Computed values

Compound & System & Method & Remark & Energy of the segregated solute minus that of the solute on a substitutional site in bulk Ru [eV] \\
\hline
Mn-doped (11-23)[1-100] symmetric tilt GB in hcp Ru & substituted for the most compressed Ru atom, one solute atom per 0.83 nm² of grain boundary & DFT-r2SCAN & this method missed its lab check & -0.11 \\